Computed values

bare W(110) surface, surface W atom (bonded to 10 W, and to F of the adsorbate; 0.1 Å above the adsorbate-free surface's top heavy atom; one of 3 alike) beside intact adsorbed HfF4, θ = 0.88 nm⁻² by PBEsol ΔSCF on r2SCAN+rVV10 geometries (remark: its lab check passed, but had no case like this) => binding energy of the W 4f7/2 photoemission line (zero at the Fermi level, calibrated using one measured line) 31.51 eV, W 4f7/2 binding energy shift relative to the substrate peak 0.12 eV